r2SCAN meta-GGA run on SnSi5 in P3m1, (11-20) surface, 8.0 Å film, hydrogen-capped finished: E_vac − E_CBM = 3.42 eV
MACE-MPA-0 (machine-learned potential) run on Ga3SbS4 in I4/mmm, (100) surface, 5.4 Å film finished: surface formation energy = 0.05 J/m^2
MACE-MPA-0+D3(BJ) (machine-learned potential) run on Y₂Ga₂AlInN₆ in P1 finished: average volume per atom = 13.7 Å3/atom
DFT (PBEsol) run on YRu₂Si₂(100) in I4/mmm, 4.1 Å film finished: avg. NN distance rNN = 2.452 Å, slab thickness between the outermost nuclei = 2.243 Å, closest atom–atom distance = 2.336 Å
RPBE run on CuPt-ordered InGaSb2 in R3m, Zn substituting for In, under -1.5% of biaxial strain in the (0001) plane ({111} on the underlying cubic axes), 14.3% Zn finished: calculated energy of the lowest unoccupied state relative to the highest occupied state = 0.000 eV
r2SCAN meta-GGA run on BaSi₂(112̄0) in P6/mmm, 16.4 Å film (remark: doubtful: it includes the strain energy of another functional's geometry) finished: surface formation energy = 0.31 J/m^2
r²SCAN+D3(BJ) run on BaSe₂(010) in C2/c, 12.0 Å film finished: surface formation energy = 0.72 J/m^2
DFT-LDA run on MgCd₂Zn₃O₆, (101̄0)-oriented film, about 10 Å thick ({11-20} on the underlying hexagonal axes), with Hg for the outermost Cd finished: E_vac − E_CBM = 5.25 eV
DFT (PBEsol) run on NiFe(101̄1) in R3̄m, 6.4 Å film finished: magnetic moment per atom = 1.69 μ_B/atom
DFT-LDA run on W₂MoS₃Se₃ in Cm, freestanding sheet, 2 layers (remark: doubtful) finished: E_vac − E_CBM = 3.68 eV
DFT (PBE) run on TiPt₂PdSi₄ in Pm, Sb substitutional on Si (SbSi) (site 1 of 4), 25% Sb finished: density of electronic states g(E) within roughly 0.4 eV on either side of the Fermi level = 0.564 states/eV per atom
HSE06 hybrid DFT run on B₂AlAsSb₂ in P3m1 finished: calculated maximum bandgap in the neighbourhood of the Fermi energy = 1.311 eV, calculated energy of the lowest unoccupied state relative to the highest occupied state = 1.311 eV
DFT (PBE) run on Nb4CN3 in Cmmm, B substituting for N (site 2 of 2), 16.7% B finished: density of electronic states g(E) within roughly 0.4 eV on either side of the Fermi level = 0.409 states/eV per atom
DFT (PBE) run on TiCoPtAl in Pmmm, Sc substitutional on Ti (ScTi), 25% Sc finished: density of electronic states g(E) within roughly 0.4 eV on either side of the Fermi level = 0.661 states/eV per atom, near-EF spin polarization = 16.03 %, net magnetic moment of the simulation cell (spin only) = 3.527 μB, maximum atom-resolved spin moment = 0.901 μB
GW (G0W0 from PBE) run on In₃GaS₄ in Pm finished: calculated band gap Eg = 1.84 eV
r2SCAN meta-GGA run on GeSc₂SeTe₃(010) in Imm2, 8.7 Å film finished: calculated lowest direct band-gap energy E_dir = 0.742 eV